Calculated properties

[DFT-r2SCAN] Ti5Si3 (P63/mcm), interstitial Sn diffusion (remark: a structure wasn't relaxed in its final electronic state): transition-state tin magnetic moment = 0.0 Bohr magnetons, saddle-point relaxation volume = 26.7 Å³, shortest Sn-Ti interatomic distance at the saddle point = 2.43 Å, shortest Sn-Si interatomic distance at the saddle point = 2.94 Å
[r2SCAN ΔSCF on HSE06 geometries] SiO2 on Si3N4, N atom (bonded to 3 Si at 1.70 to 1.80 Å; 5.7 Å into the amorphous Si3N4 from the interface) in a stack (remark: atoms' shifts narrowly missed their lab check; one small model of the interface): N 1s chemical shift from the average binding energy in the bulk-like region of the amorphous Si3N4 = -0.32 eV
[r2SCAN ΔSCF on r2SCAN+rVV10 geometries] CH3-terminated amorphous SiO2 (4.1 Si-CH3 nm⁻²), C atom (in a molecule with no bond to the surface; bonded to 2 H, N and C) of intact adsorbed (3-aminopropyl)triethoxysilane, adsorbate coverage of 0.69 per nm² (remark: not checked against measurements; one small patch, and a learned potential made the glass): core-level C 1s binding-energy shift (relative to C bonded to 2 H, N and C in gaseous APTES) = -0.99 eV, initial-state part of the C 1s shift (relative to C bonded to 2 H, N and C in gaseous APTES) = -0.17 eV, final-state (screening) part of the C 1s shift (relative to C bonded to 2 H, N and C in gaseous APTES) = -0.82 eV
[ωB97M-V/SMD//B3LYP-D4] aqueous cleavage of the B-O bond of B(OH)2-OSi(OH)3 (a cluster model of borosilicate glass) by water (helped by F⁻), explicit solvation by 3 further H2O, 1 mol dm⁻³ etchant, by an associative mechanism (remark: this method missed its lab check): electronic energy ΔE of the prereaction complex referenced to the free reactants = -69.5 kJ/mol, Eel(TS1, B-O formation) − Eel(separated reactants) = -51.1 kJ/mol, relative electronic energy of the first intermediate (adduct, separated reactants = 0) = -60.1 kJ/mol, TS2 electronic energy (H transfer, vs. free reactants) = -45.2 kJ/mol, electronic energy of the second intermediate (adduct) relative to the isolated reactants = -53.7 kJ/mol, electronic energy of TS3 (B–O bond cleavage and H transfer) relative to separated reactants = -34.9 kJ/mol
[rev-vdW-DF2] the reaction MoCl2* → MoCl* + Cl* on Mo(110) precovered with 7.1 N per nm², 1.12 nm² cell (remark: this method missed its lab check on clean surfaces' barriers; the saddle has no imaginary mode on a rigid slab; the layer rearranges into a higher form than its reference, and a lower one may exist): transition-state energy relative to that on the clean surface, both referenced to the gas phase = 0.28 eV
[DFT-PBEsol] fluorite CoSi2 Σ11 (113)[1-10] symmetric tilt boundary with Ru replacing Si, GB solute coverage = 1.07 atoms nm⁻² (remark: not checked against measurements): most-stable-site segregation energy, bulk CoSi2 same-site reference, negative when bound = -1.18 eV
[harmonic transition-state theory on rev-vdW-DF2] the reaction N2H4* → NH2NH* + H* on Ru(10-15) (remark: this method missed its lab check on barriers): log10 of the forward rate constant in s⁻¹ at 200 °C = 8.0, log10 of the forward rate constant in s⁻¹ at 300 °C = 8.9, log10 of the forward rate constant in s⁻¹ at 400 °C = 9.6, lg(k_rev/s⁻¹) at 300 °C, site-normalised, unit coverages = 3.5, log10 of the fraction of gas-phase collisions with the surface that lead to reaction at 300 °C = 0.0
[DFT-r2SCAN] near-interface N dangling bond back-bonded to three Ga atoms in Al2O3/GaN(0001), interface 2 (Al2O3 on N-polar GaN(000-1)), 1.2 Å into the GaN (remark: one site in one model; shallow levels aren't counted): thermodynamically stable charge state for EF at the GaN valence band maximum = 0.00 e, q(EF = E_CBM), GaN = -1 e
[LAK] Al-for-Hf substitution in a monoclinic HfO2(001) stack with TaC(001) electrodes on both sides, 7-fold O-coordinated site in m-HfO2, 8.7 Å from the electrode's outermost plane at interface 1, 7.5×10¹³ cm⁻² (remark: one site in one model): q at EF of the electrode = -1 e, electron transfer to the electrode from the defect (QTAIM/Bader), number of electrons = -0.39, Bader charge of the Al atom = 2.60 e
[r2SCAN molecular dynamics] AlN (P63mc), recoiling N atom, wurtzite structure, bonded to 4 Al, 192-atom cell at 0 K, kicked about 3° off the line of one of its bonds, away from that neighbour, 68° from pointing at a bonded neighbour, 106° from the c axis, on a line that passes 1.4 Å from the N atom 4.1 Å ahead, one trajectory after a recoil of 22.6 eV: primary knock-on atom (PKA) kinetic energy Ek at a simulation time of 26.63 fs = 5.11 eV, primary knock-on atom (PKA) kinetic energy Ek at a simulation time of 38.9 fs = 3.34 eV, primary knock-on atom (PKA) kinetic energy Ek at a simulation time of 58.54 fs = 1.02 eV, primary knock-on atom (PKA) kinetic energy Ek at a simulation time of 89.65 fs = 0.15 eV, primary knock-on atom (PKA) kinetic energy Ek at a simulation time of 129.98 fs = 0.20 eV, primary knock-on atom (PKA) kinetic energy Ek at a simulation time of 195.15 fs = 0.08 eV
[r2SCAN-D4/SMD//B3LYP-D4] the aqueous reaction HF + GeHF(GeH3)2 → GeHF2(GeH3) + GeH4, undissociated molecules at 1 mol/L in pure water, no explicit solvent (remark: checked against only a few measurements; the continuum hydrates HF too weakly): ΔG of reaction (25 °C) = -42.4 kJ/mol
[DFT-r2SCAN] cation–anion codoped Pca2₁ ZrO2 (Y on 6.25% of cation sites, F on 3.12% of anion sites), fully relaxed, one Zr30Y2O62F2 special quasirandom structure (SQS), single-domain, x_1 along the long axis and x_3 along P, with P referenced to fluorite (remark: not checked against measurements): piezoelectric tensor element e33 = -1.38 C/m², piezoelectric tensor element e31 = -1.81 C/m², piezoelectric tensor element e32 = -1.79 C/m², piezoelectric tensor element e15 = -0.30 C/m², piezoelectric tensor element e24 = 0.71 C/m²
[scalar-relativistic MP2] isolated Co⁰–Sn⁰ atom pair, energies in the center-of-mass system, collision at zero impact parameter, lowest state found (remark: not checked against measurements; far from CCSD(T), as second order isn't enough): r_min at 10 eV = 1.525 Å, r_min at 30 eV = 1.332 Å
[DFT-r2SCAN] Ca/Zr co-doped rocksalt AlN with 4.17% Ca and 4.17% Zr on the cation sites, fully relaxed, single Al44Ca2Zr2N48 SQS (remark: the same calculation in r2SCAN+rVV10 missed its lab check): relative energy with respect to the wurtzite phase = 341.7 meV per formula unit
[optB88-vdW//rev-vdW-DF2] the reaction SiCl3F* → SiCl2F* + Cl* on Ni-terminated δ-Ni2Si(100) (axes b < a < c) (remark: not checked against measurements): reaction energy relative to isolated adsorbed species, without coadsorbate interactions = -1.03 eV
[r2SCAN with HSE06 band edges] ScAl7N8 (Cm), As on N's site, an ordered alloy, on the 2a site with 4 Al neighbours at a mean 1.94 Å, with the pure elements as reservoirs (remark: not checked against measurements): formation energy with the Fermi level at midgap = 4.07 eV, defect charge state q (EF at midgap) = 0.00 e